SnSiGe2 (space group P-4m2); PET-OMat-S (machine-learned potential); energy of mixing from SiGe and SnGe in the F-43m structure 47.76 meV/atom